r2SCAN+D3(BJ)-ATM run on chlorothiazide (C7H6ClN3O4S2) in #1, under biaxial strain of +0.5% in the (001) plane (remark: doubtful) finished: hole effective mass (harmonic mean over directions) = 6.142 m_e
PBEsol run on vanadium molybdenum titanium nitride V2MoTiN4 in #187 finished: lowest zone-center optical phonon frequency (negative if imaginary) = 164.7 cm^-1